First-principles data

DFT-r2SCAN predicts that rhombohedral Cd1 Mg1 S2 (R3m) (300 K) has a κ_L,a of 15 W m⁻¹ K⁻¹, a lattice thermal conductivity along the b axis of 15 W m⁻¹ K⁻¹ and a lattice thermal conductivity along [001] of 9.5 W m⁻¹ K⁻¹. r²SCAN+U predicts that triclinic Mg1 Ni1 O8 P2 Sr1 (P-1) (600 K) has a phononic part of the thermal conductivity of 1.7 W m⁻¹ K⁻¹, a lattice thermal conductivity without isotope scattering of 1.7 W m⁻¹ K⁻¹, a phonon thermal conductivity for a grain size of 100 nm of 1.5 W m⁻¹ K⁻¹, a thermal diffusivity due to phonons of 0.54 mm²/s, a constant-volume volumetric heat capacity ρc_v of 3.10 MJ/(m³ K) and a specific-heat-weighted anharmonic phonon linewidth in percent of frequency of 5.9. r²SCAN+rVV10 gives monoclinic Hf1 Mn2 Se6 (C2/m) (300 K) a phononic part of the thermal conductivity of 6.8 W m⁻¹ K⁻¹, a lattice thermal conductivity without isotope scattering of 6.9 W m⁻¹ K⁻¹, a phonon thermal conductivity for a grain size of 100 nm of 4.0 W m⁻¹ K⁻¹, a thermal diffusivity due to phonons of 3.9 mm²/s, a constant-volume volumetric heat capacity ρc_v of 1.74 MJ/(m³ K) and a specific-heat-weighted anharmonic phonon linewidth in percent of frequency of 0.99. r²SCAN+U gives NaFeGe2O6 (C2/c) (at 300 K) a phononic part of the thermal conductivity of 3.5 W m⁻¹ K⁻¹, a lattice thermal conductivity without isotope scattering of 3.5 W m⁻¹ K⁻¹, a phonon thermal conductivity for a grain size of 100 nm of 2.8 W m⁻¹ K⁻¹, a thermal diffusivity due to phonons of 1.3 mm²/s, a constant-volume volumetric heat capacity ρc_v of 2.62 MJ/(m³ K) and a specific-heat-weighted anharmonic phonon linewidth in percent of frequency of 3.0. r²SCAN+rVV10 predicts that SnP2S6 (R3) (at 600 K) has a phononic part of the thermal conductivity of 2.6 W m⁻¹ K⁻¹, a lattice thermal conductivity without isotope scattering of 2.6 W m⁻¹ K⁻¹, a phonon thermal conductivity for a grain size of 100 nm of 1.8 W m⁻¹ K⁻¹, a thermal diffusivity due to phonons of 1.5 mm²/s, a constant-volume volumetric heat capacity ρc_v of 1.75 MJ/(m³ K) and a specific-heat-weighted anharmonic phonon linewidth in percent of frequency of 2.9. DFT-r2SCAN gives hexagonal Ga1 Nd3 Ni1 S7 (P63) (600 K) a phononic part of the thermal conductivity of 0.94 W m⁻¹ K⁻¹, a lattice thermal conductivity without isotope scattering of 0.95 W m⁻¹ K⁻¹, a phonon thermal conductivity for a grain size of 100 nm of 0.81 W m⁻¹ K⁻¹, a thermal diffusivity due to phonons of 0.51 mm²/s, a constant-volume volumetric heat capacity ρc_v of 1.85 MJ/(m³ K) and a specific-heat-weighted anharmonic phonon linewidth in percent of frequency of 4.9. r²SCAN+rVV10 gives In2AsP (P-4m2) (at 300 K) a phononic part of the thermal conductivity of 38 W m⁻¹ K⁻¹, a lattice thermal conductivity without isotope scattering of 38 W m⁻¹ K⁻¹, a phonon thermal conductivity for a grain size of 100 nm of 8.0 W m⁻¹ K⁻¹, a thermal diffusivity due to phonons of 26 mm²/s, a constant-volume volumetric heat capacity ρc_v of 1.44 MJ/(m³ K) and a specific-heat-weighted anharmonic phonon linewidth in percent of frequency of 0.82. DFT-r2SCAN predicts that Tm(SO4)(OH) (P21/c) (at 300 K) has a κ_L,a of 1.9 W m⁻¹ K⁻¹, a lattice thermal conductivity along the b axis of 1.6 W m⁻¹ K⁻¹ and a lattice thermal conductivity along [001] of 2.0 W m⁻¹ K⁻¹.